Within DFT-LDA, tantalum pentoxide (001) (C2/m, No. 12) (6.9 Å thick film) is found to have an electron affinity of 4.19 eV. Measurements on Ta2O5 (phase not stated) find an electron affinity of 3.2 eV.
MgZrN2 (11-20) (R-3m, No. 166) (9.7 Å thick film) was studied in rVV10, where its electron affinity equals 2.81 eV.
cubic gallium phosphide (110) (9.6 Å thick film) was studied in HSE06@PBE, where its electron affinity equals 4.17 eV. Measurements on the (110) surface of GaP (F-43m) find an electron affinity of 3.45 eV (single crystal, (110) face, cleaved surface, approximate preliminary value, photoemission).
bismuth oxyselenide (101) (I4/mmm, No. 139) (11.0 Å thick film) was studied in GGA-PBE, where its electron affinity equals 3.08 eV.
Within GGA-PBE, Pb5S4Se (010) (C2/m, No. 12) (4.3 Å thick film) is found to have an electron affinity of 3.11 eV.
Within optB88-vdW, the (010) surface of In3GaN4 (Cm) (6.9 Å film) is found to have an electron affinity of 4.78 eV.
BAlNP (11-20) (R3m, No. 160) (7.9 Å thick film) was studied in WC, where its electron affinity equals 4.26 eV.
Within r2SCAN meta-GGA, titanium dioxide (001) (Pnma, No. 62) (9.0 Å thick film) is found to have an electron affinity of 3.90 eV. Experiment gives TiO2 (phase not stated) an electron affinity of 3.9 eV.